Computed values

compound; symmetry; method; imaginary part of the dielectric constant due to interband transitions at 0.5 eV; imaginary part of the dielectric constant due to interband transitions at 0.75 eV; imaginary part of the dielectric constant due to interband transitions at 1 eV; imaginary part of the dielectric constant due to interband transitions at 1.25 eV; imaginary part of the dielectric constant due to interband transitions at 1.5 eV; imaginary part of the dielectric constant due to interband transitions at 2 eV
Co3Al; Fm-3m; r²SCAN; 14; 9.9; 24; 30; 24; 12